Calculated properties

- MgPt4Ge2 (P42/mnm): r²SCAN interband imaginary permittivity ε″ at 0.5 eV 75, interband imaginary permittivity ε″ at 0.75 eV 50, interband imaginary permittivity ε″ at 1 eV 28, interband imaginary permittivity ε″ at 1.25 eV 20, interband imaginary permittivity ε″ at 1.5 eV 18, interband imaginary permittivity ε″ at 2 eV 19
- orthorhombic Ga$_3$RhScY$_2$Si$_2$ (Amm2, orthorhombic): r²SCAN interband imaginary permittivity ε″ at 3 eV 19, interband imaginary permittivity ε″ at 5 eV 9.6
- hexagonal AlZr$_4$GeC$_2$ (P$\bar{6}$m2, hexagonal): r²SCAN interband imaginary permittivity ε″ at 0.5 eV 31, interband imaginary permittivity ε″ at 0.75 eV 30, interband imaginary permittivity ε″ at 1 eV 31, interband imaginary permittivity ε″ at 1.25 eV 25, interband imaginary permittivity ε″ at 1.5 eV 23, interband imaginary permittivity ε″ at 2 eV 15
- hexagonal In$_3$CuY$_3$Ge$_2$ (P$\bar{6}$2m, hexagonal): r²SCAN interband imaginary permittivity ε″ at 0.5 eV 23, interband imaginary permittivity ε″ at 0.75 eV 19, interband imaginary permittivity ε″ at 1 eV 39, interband imaginary permittivity ε″ at 1.25 eV 40, interband imaginary permittivity ε″ at 1.5 eV 29, interband imaginary permittivity ε″ at 2 eV 20
- orthorhombic Pt$_6$Pd$_5$V (Cmmm, orthorhombic): r²SCAN interband imaginary permittivity ε″ at 0.5 eV 153, interband imaginary permittivity ε″ at 0.75 eV 108, interband imaginary permittivity ε″ at 1 eV 92, interband imaginary permittivity ε″ at 1.25 eV 59, interband imaginary permittivity ε″ at 1.5 eV 45, interband imaginary permittivity ε″ at 2 eV 27
- tetragonal InHf$_4$Ge$_7$ (I$\bar{4}$m2, tetragonal): r²SCAN interband imaginary permittivity ε″ at 3 eV 21, interband imaginary permittivity ε″ at 5 eV 13
- monoclinic RhCu$_2$SeS$_2$ (C2/m, monoclinic): r²SCAN interband imaginary permittivity ε″ at 0.5 eV 24, interband imaginary permittivity ε″ at 0.75 eV 15, interband imaginary permittivity ε″ at 1 eV 15, interband imaginary permittivity ε″ at 1.25 eV 19, interband imaginary permittivity ε″ at 1.5 eV 17, interband imaginary permittivity ε″ at 2 eV 12
- trigonal Bi$_2$Ag$_2$CaSr (P$\bar{3}$m1, trigonal): r²SCAN+rVV10 interband imaginary permittivity ε″ at 3 eV 14, interband imaginary permittivity ε″ at 5 eV 5.8